DFT results

IrSbTe (No. 198) (compare: elements) was studied in LDA, where its volume in the local-density approximation equals 21.50 A^3/atom and its LDA-calculated formation enthalpy ΔH$_{f}$ at 0 K equals -0.430 eV per atom.

Within r2SCAN+rVV10, CdAs2 (Pna21) is found to have a first-step O$_{2}$ uptake by mass of 12.2 %.

La3Ni2Si2B12 (I4/mmm) was studied in r2SCAN, where its calculated electronic band gap equals 0.00 eV.

Within r2SCAN, F$_{2}$MnNa$_{2}$O$_{4}$S (No. 2) is found to have a calculated electronic band gap of 3.38 eV.

LaSe$_{3}$Ti (No. 63) was studied in r2SCAN, where its maximum local magnetic moment equals 0.73 μB, its μ$_{0M}$ equals 0.00 T and its energetic preference for ferromagnetism over the lowest-lying alternative ordering equals -10 meV per magnetic atom.

Within r2SCAN+rVV10, Cs$_{2}$PtS$_{2}$ (No. 71) is found to have an E$_{form}$ of -1.12 eV per atom.

Within HSE06, α-CaH$_{2}$ is found to have a calculated E$_{g}$ (direct) of 4.87 eV.

Within HSE06, EuF$_{6}$KLa (No. 174) is found to have a bandgap calculated with the HSE06 hybrid functional of 3.28 eV.

Within HSE06, K2HgPb4 (I-42m) is found to have a calculated electronic band gap of 0.60 eV.

Co$_{2}$KO$_{6}$Te (No. 182) was studied in r2SCAN+rVV10, where its maximum local magnetic moment equals 2.54 μB, its μ$_{0M}$ equals 0.00 T and its energetic preference for ferromagnetism over the lowest-lying alternative ordering equals -1 meV per magnetic atom.

Within r2SCAN+rVV10, CoAlO2(OH)2 (Pmn21) is found to have a net magnetization of 0.00 μ_B/atom.

CaNiSi$_{2}$ (No. 63) was studied in PBE, where its volume equals 17.0 A^3/atom.

Within PBEsol+U, Cl$_{4}$Li$_{2}$Mn (No. 74) is found to have a frequency of the most intense infrared-active mode of 232 1/cm, an integrated molar absorption coefficient of the strongest IR line of 369 km/mol per formula unit, a summed intensity of all IR-active modes per unit volume of 12.74 km/mol per Å³, a strongest IR peak intensity normalized to the sum of all IR intensities of 20 % and a highest zone-centre vibrational wavenumber excluding the longitudinal-optical (LO) shift of 367 1/cm.

Within r2SCAN, TiMn2Rh4Ge (P4/nmm) is found to have a maximum local magnetic moment of 3.95 μB, a μ$_{0M}$ of 1.03 T, a magnitude of the spin polarisation of the Fermi-level density of states of 48 % and an energetic preference for ferromagnetism over the lowest-lying alternative ordering of 43.6 meV per magnetic atom.

F$_{6}$K$_{2}$LiLu (No. 225) was studied in r2SCAN, where its volume equals 14.3 A^3/atom.

Within PBE, Os$_{2}$Tm (No. 194) is found to have a shear modulus of elasticity of 53.9 GPa and a Young's modulus of 149 GPa.

CaZn2N2 (P-3m1) was studied in an optimally tuned hybrid (PBE-based, with a spin-orbit correction), where its min. direct gap minus E$_{g}$ (optimally tuned hybrid DFT) equals 0.00 eV.

Within r2SCAN, La4Cd2As5 (P-3m1) is found to have a bulk modulus B of 67 GPa.

O$_{12}$P$_{3}$V$_{2}$ (No. 5) was studied in r2SCAN+U, where its density ρ equals 2.97 g/cm3 and its energy above the convex hull of competing phases equals 29 meV/atom.

Within r2SCAN, Na2MgC4 (P-4m2) is found to have a calculated E$_{g}$ (direct) of 4.44 eV.

FeO$_{3}$Zn$_{2}$ (No. 4) was studied in r2SCAN+U, where its net magnetization equals 0.00 μ_B/atom.

GdTaB3 (P21/m) was studied in PBE, where its E$_{form}$ equals -0.62 eV per atom.

F$_{6}$NaP (No. 225) was studied in r2SCAN0, where its E$_{form}$ equals -3.06 eV per atom.

TaSe2Cl2 (P-1) was studied in r2SCAN+rVV10, where its volume equals 23.6 A^3/atom.